Computed values

With HSE06, we obtain for a neutral native Ge interstitial in Mo2Ge3 (#12) (supercell of 30 atoms) a density of states within about 0.4 eV of the Fermi level of 0.371 states/eV per atom.
Calculations on LiAg4Cu (Amm2) with LDA yield a theoretical band gap of 0.00 eV.
With GW (G₀W₀@r2SCAN), we obtain for a Sb atom occupying an O lattice site in sinoite (Si2N2O) (Sb doping level: 25%) a theoretical widest gap near the Fermi level of 2.363 eV and a theoretical gap between filled and empty levels of 1.954 eV.
Calculations on an Au atom occupying a Rh lattice site in NbRhAs2 (#62) (1 out of 8) with PBEsol yield a substitution energy of 1.22 eV.